HSE06 (partly with r2SCAN force constants) + T-matrix and Boltzmann transport gives Ga on C's site in 3C-SiC (F-43m) (charge +2, 3 unpaired electrons, no free-carrier scattering, 1e20 defects/cm³) (remark: the same calculation in r2SCAN missed its lab check on dopants that give free carriers; the defect's scattering is probably a little low; leaves out scattering by the defect's spin or reorientation; from a small supercell, whose images affect the defect strongly) a ⟨τph-def⁻¹⟩ at 2 THz of 0.76 ns⁻¹, a ⟨τph-def⁻¹⟩ at 3 THz of 10 ns⁻¹, a ⟨τph-def⁻¹⟩ at 4 THz of 570 ns⁻¹, a ⟨τph-def⁻¹⟩ at 6 THz of 55 ns⁻¹, a ⟨τph-def⁻¹⟩ at 8 THz of 130 ns⁻¹ and a ⟨τph-def⁻¹⟩ at 12 THz of 130 ns⁻¹.